crystal; case; functional; remark; result
hydroxylated monoclinic HfO2(-111), with 2.3 terminal OH and 2.3 bridging OH per nm²; reaction O-H* + TaCl5 → O-TaCl4* + HCl (first ligand exchange), 1.31 nm² cell; transition-state theory on RPBE//r2SCAN+rVV10; "r2SCAN+rVV10 missed its lab check on barriers; other bonds change too; the products lie above the transition state; the saddle may be that of another motion"; "log10 k_ads→TS (k in s⁻¹) at 100 °C -2.1; log10 k_ads→TS (k in s⁻¹) at 200 °C 1.2; log10 k_ads→TS (k in s⁻¹) at 300 °C 3.3; log10 k_ads→TS (k in s⁻¹) at 400 °C 4.8"
gaseous RhH2Cl; name: chlorodihydridorhodium; ωB97M-V//ωB97X-D3(BJ); -; "weight of Rh-centered 4d orbitals in the relaxed anion's excess-electron orbital 79 %; weight of Rh-centered 5s orbitals in the relaxed anion's excess-electron orbital 12 %; weight of Cl-centered 3p orbitals in the relaxed anion's excess-electron orbital 9 %; r.m.s. radius of the attached electron's orbital in the geometry-optimised anion 1.3 Å"